triclinic YGaI2Cl2 (P-1, No. 2), biaxial ε_∥ = -1%, (001) plane by DFT-r2SCAN (remark: doubtful) -> electron effective mass 1.41 m_e
trigonal barium zincate (P3121, No. 152), (10-10) plane strained biaxially by -2.4%, remaining dimensions unchanged by optB88-vdW -> electron effective mass 0.38 m_e
Sr2Y2O2S3 (C2/m), on the lattice of Sr2Bi2O2S3 by DFT-r2SCAN (remark: doubtful) -> electron effective mass 0.71 m_e
rhombohedral Sr2AgO2Cl (R-3m, No. 166) by DFT-r2SCAN -> electron effective mass 0.68 m_e
orthorhombic CI2Se4 (Pna21, No. 33), under an applied pressure of 4 GPa by vdW-DF3-opt1 -> electron effective mass 0.33 m_e
triclinic AgAlClBr3 (P1, No. 1) by DFT-HSE06 -> electron effective mass 0.43 m_e
HfZrSi2O8 (Pm), on the lattice of HfZrTi2O8 by DFT-PBEsol (remark: doubtful) -> electron effective mass 2.19 m_e
orthorhombic ordered AlP0.5As0.5 (Pmn21, No. 31), +1.2% [010] uniaxial strain by vdW-DF-cx -> electron effective mass 0.31 m_e
trigonal Hf2SnS5Se (P3m1, No. 156), (0001) plane strained biaxially by +3%, remaining dimensions unchanged by rev-vdW-DF2 -> electron effective mass 0.61 m_e
PtSnSe3 (C2/m) by rev-vdW-DF2 -> electron effective mass 0.24 m_e
Hf2GeSiO8 (I-4) by DFT-PBEsol -> electron effective mass 1.21 m_e
monoclinic CsTaSb2O8 (C2/m, No. 12) by TASK -> electron effective mass 0.88 m_e
C12H12N2Te2 (P-1), at 1 GPa by DFT-r2SCAN -> electron effective mass 1.04 m_e
trigonal NiPtO4 (P-3m1, No. 164), uniaxially strained by -3% along [0001], zero transverse strain by DFT-HSE06 -> electron effective mass 1.09 m_e
Ge (P43212), +1% biaxial strain in the (001) plane by DFT-PBEsol (remark: doubtful: the gap is so narrow that the bands may be inverted) -> electron effective mass 0.06 m_e [measured: unstrained Ge (Fd-3m): electron mass 0.08 m_e (smallest effective mass)]
hexagonal ordered Ga0.5Al0.5Se (P-6m2, No. 187), biaxial ε_∥ = -3%, (0001) plane by r2SCAN+D3(BJ) (remark: doubtful) -> electron effective mass 0.61 m_e